First-principles data

Calculations on neutral V_{Ga} (site 3 of 6) in As1 Ga6 P5 (No. 8) (simulation box of 36 atoms) with PBEsol (remark: doubtful: the moment doesn't fit the electron count, so bands are partly filled on this k-mesh) yield a net spin moment of the cell of 0.509 μB and a largest spin moment on one atom of 0.051 μB.
With PBE+D3(BJ), we obtain for Cl substituting for S (site 1 of 4) in HfSnS4 (P3m1) (1 in 16) (remark: doubtful) a net spin moment of the cell of 0.334 μB and a largest spin moment on one atom of 0.056 μB.
With AM05, we obtain for neutral N_{i} in β-Si3N4 (simulation box of 28 atoms) a net spin moment of the cell of 1 μB and a largest spin moment on one atom of 0.429 μB.
Calculations on N_{O} in O2 Zr1 (No. 68) (6.25% N-doped, under -3.6% (110) epitaxial strain) with PBE yield a net spin moment of the cell of 1 μB and a largest spin moment on one atom of 0.518 μB.
Calculations on neutral V_{Ga} in Ga1 Mg1 O4 Sc1 (No. 74) (simulation box of 28 atoms) with PBEsol yield a net spin moment of the cell of 2.998 μB and a largest spin moment on one atom of 0.391 μB.
Calculations on N_{O} (3-fold site) in high-temperature clinoenstatite (MgSiO3) (No. 15) (N doping level: 8.33%) with r2SCAN yield a net spin moment of the cell of 1 μB and a largest spin moment on one atom of 0.542 μB.
Calculations on P_{Si} (site 5 of 5) in Ge7 Si5 (No. 156) (P doping level: 5%) with HSE06 (remark: doubtful) yield a net spin moment of the cell of 0.500 μB and a largest spin moment on one atom of 0.012 μB.
With RPBE, we obtain for neutral V_{Ge} in Ge3 N4 (No. 220) (simulation box of 28 atoms) a net spin moment of the cell of 4.001 μB and a largest spin moment on one atom of 0.485 μB.
Calculations on Ga substituting for Si in HfSiO4 (F-43m) (1 in 4) with r2SCAN yield a net spin moment of the cell of 1 μB and a largest spin moment on one atom of 0.114 μB.
Calculations on a neutral As vacancy (next to 2 Al and 2 In) in InAl3As4 (P-4m2) (32-atom cell) with PBE (remark: doubtful: the moment doesn't fit the electron count, so bands are partly filled on this k-mesh) yield a net spin moment of the cell of 0.692 μB and a largest spin moment on one atom of 0.058 μB.
With PBE, we obtain for Sn_{Al} in α-Al2O3 (substituted fraction x = 1/16) a net spin moment of the cell of 0.998 μB and a largest spin moment on one atom of 0.358 μB.
Calculations on neutral V_{In} (next to 4 As) in As5 Ga4 In2 Sb1 (No. 156) (simulation box of 36 atoms) with PBEsol (remark: doubtful: the moment doesn't fit the electron count, so bands are partly filled on this k-mesh) yield a net spin moment of the cell of 0.778 μB and a largest spin moment on one atom of 0.062 μB.
Calculations on C_{N} (next to 4 Si) in Ge1 N8 Si5 (No. 166) (substituted fraction x = 1/16) with r2SCAN yield a net spin moment of the cell of 0.999 μB and a largest spin moment on one atom of 0.345 μB.
With PBE, we obtain for a neutral P-on-Al antisite in InAlPSb (P3m1) (36-atom cell) (remark: doubtful) a net spin moment of the cell of 0.202 μB and a largest spin moment on one atom of 0.028 μB.
Calculations on a neutral N vacancy (site 8 of 8) in Ge3Si3N8 (Cc) (28-atom cell) with WC (remark: doubtful) yield a net spin moment of the cell of 0.500 μB and a largest spin moment on one atom of 0.138 μB.
With LDA, we obtain for neutral V_{Cs} in Cl6 Cs1 K1 Te1 (No. 216) (simulation box of 36 atoms) (remark: doubtful) a net spin moment of the cell of 0.976 μB.